Calculated properties

## amorphous In-Ga-O with In:Ga = 1:1, O atom (bonded to 1 In and 2 Ga at 1.86 to 2.08 Å), defect-free, melt-quenched sample 8
HSE06 on r2SCAN geometries results
remark: such values missed their lab check; a learned potential made the glass
¹⁷O NMR quadrupolar coupling parameter C_Q: 4.84 MHz

## amorphous In-Ga-O with In:Ga = 1:5, O atom (bonded to 1 In and 2 Ga; 3.36 Å from the defect) at interstitial H (charge -1; as H on metal; nearest metals Ga at 1.5 Å, Ga at 3.0 Å, Ga at 3.0 Å, Ga at 3.2 Å and Ga at 3.3 Å)
LAK on r2SCAN geometries results
remark: such values missed their lab check; a learned potential made the glass; usually not the lowest form at this charge
¹⁷O NMR quadrupolar coupling parameter C_Q: 4.73 MHz

## amorphous In-Ga oxide (In:Ga = 1:2), O atom (bonded to 1 In and 2 Ga at 1.85 to 2.13 Å) (the highest in coupling of 3 such), defect-free, quenched sample 8
HSE06 on r2SCAN geometries results
remark: such values missed their lab check; a learned potential made the glass
¹⁷O NMR quadrupolar coupling parameter C_Q: 6.21 MHz

## amorphous In-Ga-O with In:Ga = 3:1, O atom (bonded to 3 In and 1 Ga; 3.10 Å from the defect) at interstitial H (charge -1; as a hydroxyl; nearest metals Ga at 2.3 Å, In at 2.7 Å, In at 2.8 Å, In at 2.9 Å and In at 3.1 Å)
LAK on r2SCAN geometries results
remark: such values missed their lab check; a learned potential made the glass; metals trap two of the electrons, and in HSE06 such forms are almost never as stable as charge +1; includes a lasting rearrangement of the glass; the sign means little, as η is near 1
¹⁷O NMR quadrupolar coupling parameter C_Q: 2.56 MHz

## amorphous In-Ga-Zn-O (In:Ga:Zn = 3:2:1), O atom (bonded to 1 In and 2 Ga; 3.02 Å from the defect) at interstitial H (charge +1; as a hydroxyl; nearest metals Ga at 2.5 Å, In at 2.6 Å, In at 2.8 Å, In at 3.1 Å and In at 3.3 Å)
LAK on r2SCAN geometries results
remark: such values missed their lab check; a learned potential made the glass
¹⁷O NMR quadrupolar coupling parameter C_Q: 4.84 MHz

## amorphous Ga-Zn oxide (Ga:Zn = 1:2), O atom (bonded to 4 Zn; 3.19 Å from the defect) at interstitial H (charge -1; as a hydroxyl; nearest metals Ga at 2.4 Å, Zn at 2.5 Å, Zn at 2.5 Å, Zn at 2.7 Å and Zn at 2.7 Å)
HSE06 on r2SCAN geometries results
remark: such values missed their lab check; a learned potential made the glass; metals trap two of the electrons, and in HSE06 such forms are almost never as stable as charge +1; includes a lasting rearrangement of the glass
¹⁷O NMR quadrupolar coupling parameter C_Q: 3.37 MHz

## amorphous In-Ga-Zn-O (In:Ga:Zn = 10:1:1), O atom (bonded to 3 In and 1 Zn; 3.27 Å from the defect) at interstitial H (charge +1; as a hydroxyl; nearest metals Zn at 2.5 Å, In at 2.8 Å, In at 2.9 Å, In at 2.9 Å and In at 3.0 Å)
r2SCAN results
remark: such values missed their lab check; a learned potential made the glass
¹⁷O NMR quadrupolar coupling parameter C_Q: 1.79 MHz
EFG asymmetry parameter η: 0.31

## amorphous Ga-Zn-O with Ga:Zn = 2:1, O atom (bonded to 3 Ga; 2.51 Å from the defect) at an O vacancy with one H 2.8 Å away (charge -1; as H on metal; the missing O was bonded to 2 Ga and 1 Zn; the metals nearest to the vacant site are Ga at 1.5 Å, Ga at 1.5 Å, Zn at 2.6 Å, Ga at 3.5 Å and Zn at 3.5 Å)
HSE06 on r2SCAN geometries results
remark: such values missed their lab check; a learned potential made the glass; metals trap two of the electrons
¹⁷O NMR quadrupolar coupling parameter C_Q: 5.06 MHz

## amorphous In-Ga-Zn-O (In:Ga:Zn = 1:4:1), O atom (bonded to 3 Ga; 1.77 Å from the defect) at an O vacancy (charge +2; the missing O was bonded to 3 Ga; nearest metals Ga at 2.4 Å, Ga at 2.8 Å, Ga at 2.9 Å, Ga at 3.2 Å and Ga at 3.3 Å)
HSE06 on r2SCAN geometries results
remark: such values missed their lab check; a learned potential made the glass; includes a lasting rearrangement of the glass
¹⁷O NMR quadrupolar coupling parameter C_Q: 4.43 MHz

## amorphous In-Zn-O with In:Zn = 2:1, O atom (bonded to 4 In; 3.66 Å from the defect) at an O vacancy (charge 0; the missing O was bonded to 3 In and 1 Zn; nearest metals In at 2.0 Å, In at 2.1 Å, In at 2.5 Å, Zn at 2.8 Å and In at 3.0 Å)
HSE06 on r2SCAN geometries results
remark: such values missed their lab check; a learned potential made the glass; it may ionize in a larger cell
¹⁷O NMR quadrupolar coupling parameter C_Q: 1.79 MHz

## amorphous Ga-Zn-O with Ga:Zn = 1:5, O atom (bonded to 1 Ga and 3 Zn; 2.99 Å from the defect) at an O vacancy (charge +2; the missing O was bonded to 1 Ga and 2 Zn; nearest metals Zn at 2.2 Å, Zn at 2.3 Å, Ga at 2.7 Å, Ga at 3.1 Å and Zn at 3.3 Å)
r2SCAN results
remark: such values missed their lab check; a learned potential made the glass; includes a lasting rearrangement of the glass; the sign means little, as η is near 1
¹⁷O NMR quadrupolar coupling parameter C_Q: 3.24 MHz
EFG asymmetry parameter η: 0.92

## amorphous In-Ga-Zn-O (In:Ga:Zn = 1:2:1), O atom (bonded to 2 In, 1 Ga and 1 Zn; 2.93 Å from the defect) at interstitial H (charge +1; as a hydroxyl; nearest metals Ga at 2.5 Å, In at 2.7 Å, In at 3.0 Å, Zn at 3.0 Å and Ga at 3.1 Å)
HSE06 on r2SCAN geometries results
remark: such values missed their lab check; a learned potential made the glass
¹⁷O NMR quadrupolar coupling parameter C_Q: -2.19 MHz

## amorphous In-Zn-O with In:Zn = 1:3, O atom (bonded to 2 In and 2 Zn; 3.14 Å from the defect) at an O vacancy (charge 0; the missing O was bonded to 2 In and 2 Zn; nearest metals Zn at 1.8 Å, In at 2.2 Å, In at 2.2 Å, Zn at 2.4 Å and Zn at 3.1 Å)
HSE06 on r2SCAN geometries results
remark: such values missed their lab check; a learned potential made the glass; it may ionize in a larger cell
¹⁷O NMR quadrupolar coupling parameter C_Q: 3.86 MHz

## In$_{2}$O$_{3}$ (amorphous), O atom (bonded to 3 In; 3.51 Å from the defect) at an O vacancy (charge 0; the missing O was bonded to 4 In; nearest metals In at 1.7 Å, In at 2.2 Å, In at 2.3 Å, In at 2.6 Å and In at 3.8 Å)
LAK on r2SCAN geometries results
remark: such values missed their lab check; a learned potential made the glass; it may ionize in a larger cell; includes a lasting rearrangement of the glass
¹⁷O NMR quadrupolar coupling parameter C_Q: 2.62 MHz

## amorphous In-Ga-Zn oxide (In:Ga:Zn = 3:1:1), O atom (of a hydroxyl; neighbours Ga at 1.93 Å (which has 3 O), In at 2.27 Å (6 O), Zn at 2.28 Å (5 O); H at 1.004 Å; 1.0 Å from the defect) at interstitial H (charge -1; as a hydroxyl; nearest metals Zn at 2.5 Å, In at 2.6 Å, In at 2.6 Å, Ga at 2.6 Å and In at 2.9 Å)
LAK on r2SCAN geometries results
remark: such values missed their lab check; a learned potential made the glass; metals trap two of the electrons, and in HSE06 such forms are almost never as stable as charge +1; includes a lasting rearrangement of the glass
¹⁷O NMR quadrupolar coupling parameter C_Q: -4.33 MHz
EFG asymmetry parameter η: 0.53

## amorphous InGaZnO4 (cooled at 3 K/ps), O atom (bonded to 3 In; 2.83 Å from the defect) at interstitial H (charge +1; as a hydroxyl; nearest metals Ga at 2.5 Å, In at 2.7 Å, Ga at 2.9 Å, In at 3.1 Å and Zn at 3.1 Å)
HSE06 on r2SCAN geometries results
remark: such values missed their lab check; a learned potential made the glass
¹⁷O NMR quadrupolar coupling parameter C_Q: 4.87 MHz